First-principles data

Hg3 Mg1 Te5 Zn1 [Cm, #8], at the lattice parameters of MgCd3ZnTe5 by HSE06@PBE → calculated E_g (direct) 0.899 eV